formula, theory, remark, base-10 logarithm of the tunnel current density at breakdown [A/cm²]
0.85 µm In₂AsP film with a doping density of 1 × 10^15 cm^-3, "band-to-band tunnelling in the simulated diode, from HSE06-matched PBE bands", -, -0.417
1.15 µm AlAs film with a doping density of 1 × 10^15 cm^-3, VASP (PBE), an upper limit, -20
"10 um, 1E16/cm3 doped 3C-AlGaN₂ drift region", Band-to-band tunnelling model with HSE06 gap and PBE momentum matrix elements, -, -16
1.5 µm GeSi film with a doping density of 1 × 10^15 cm^-3, VASP (mBJ), an upper limit, -20
10 um 2H-Al₃GaN₄ with 8E15/cm3 doping, Band-to-band tunnelling model with HSE06 gap and PBE momentum matrix elements, -, -13.1
"doped AlSb (3e16 cm⁻³, 1.4 µm thick)", VASP (mBJ), an upper limit, -20
"1.15 µm of Al3GaAs3P, doped to 1e15 cm⁻³", VASP (PBE), an upper limit, -20
0.7 µm GaP film with a doping density of 5 × 10^15 cm^-3, VASP (mBJ), an upper limit, -20
"40 µm of 4H-SiC, doped to 2e15 cm⁻³", Band-to-band tunnelling model with HSE06 gap and PBE momentum matrix elements, an upper limit, -20
diamond-cubic carbon layer with a thickness of 10 µm and a doping concentration of 1×10¹⁶ cm⁻³, Band-to-band tunnelling model with HSE06 gap and PBE momentum matrix elements, an upper limit, -20
1 µm Al₄As₃Sb film with a doping density of 1 × 10^15 cm^-3, VASP (mBJ), an upper limit, -20
2H-BN with a thickness of 10 µm and a doping density of 2 × 10¹⁶ cm⁻³, VASP (mBJ), an upper limit, -20